[vdW-DF2] BaScCuTe3 in Cmcm (remark: doubtful: it includes the strain energy of another functional's geometry): formation energy = -1.15 eV atom⁻¹